First-principles data

Task: estimate the PBEsol+D3(BJ)+U result for tetragonal AgHg₂AlS₄ (space group I4̄2m).
Answer: calculated band gap 0.45 eV

Task: estimate the PBEsol result for rhombohedral V₂WTa₂ (space group R3̄m) (same cell size and shape as V₂WMo₂).
Answer: calculated band gap 0.00 eV

Task: estimate the DD-r²SCANH result for CsBaIrH6 (space group F-43m).
Answer: calculated band gap 5.45 eV

In experiments on WC (P-6m2), the band gap is 0 eV (a metal, no gap).
Q: What does PBEsol give for monoclinic WC (space group P2₁/m)?
A: The calculated band gap is 0.00 eV.

Task: estimate the SCAN+rVV10 result for cubic ScPdCu₄ (space group F4̄3m).
Answer: calculated band gap 0.00 eV

Task: estimate the M08-HX result for trigonal MgCd₂O₃ (space group P3̄m1) (-1.5% biaxial strain parallel to (0001)).
Answer: calculated band gap 5.37 eV

Q: What does LDA give for BeCd4Se3Te2 (space group Imm2) (on the lattice of BeZn4Se3Te2)?
A: The calculated band gap is 0.95 eV.

Task: estimate the r²SCAN+D4 result for trigonal InAl₅N₄P₂ (space group P3m1).
Answer: calculated band gap 0.00 eV

Task: estimate the HSE06 result for BaLuF5 (space group P4/mmm).
Answer: calculated band gap 8.78 eV

Experiment gives Li (Im-3m) a band gap of 0 eV (bcc, a metal, no gap).
Q: What does rev-vdW-DF2 give for body-centered cubic Li?
A: The calculated band gap is 0.00 eV.

Task: estimate the r2SCAN result for SiMoO5 (space group C2/c).
Answer: calculated band gap 2.10 eV

Q: What does rSCAN give for trigonal ordered Si₀.₅Ge₀.₂₅Sn₀.₂₅ (space group P3m1) (-3% biaxial strain parallel to (101̄0))?
A: The calculated band gap is 0.00 eV.

Task: estimate the SG4 result for orthorhombic Ca₂Pd₂Si (space group Immm).
Answer: calculated band gap 0.00 eV

Q: What does HSE06 give for trigonal Al₂BP₃ (space group P3m1)?
A: The calculated band gap is 1.76 eV.

Task: estimate the HISS+SOC result for cubic CaCdCu₄ (space group F4̄3m).
Answer: calculated band gap 0.00 eV

Q: What does HISS give for orthorhombic ZnSnPAs (space group I2₁2₁2₁)?
A: The calculated band gap is 1.64 eV.

Q: What does r²SCAN+D4 give for orthorhombic TeSO₄ (space group Ima2)?
A: The calculated band gap is 3.51 eV.

Task: estimate the DD-r²SCANH result for tetragonal ordered Ga₀.₂Al₀.₈N (space group I4/m) (+1% [001] uniaxial strain).
Answer: calculated band gap 5.38 eV

Task: estimate the HSE06 result for rhombohedral CdHgZn₅S₇ (space group R3m).
Answer: calculated band gap 1.96 eV

Q: What does B3LYP give for monoclinic Hf₂GeS₄Se₂ (space group Cm) (-1.5% uniaxial deformation along [010], cell otherwise fixed)?
A: The calculated band gap is 1.28 eV.

Q: What does HSE12 give for RbLi2Sb (space group R-3m)?
A: The calculated band gap is 1.29 eV.

Q: What does mBEEF give for tetragonal Au₃Zn₂ (space group I4/mmm)?
A: The calculated band gap is 0.00 eV.

Task: estimate the LDA result for rhombohedral CsAgBr₂ (space group R3̄m).
Answer: calculated band gap 1.90 eV

Task: estimate the DD-r²SCANH result for tetragonal Zr₂N₂O (space group I4/mmm).
Answer: calculated band gap 3.34 eV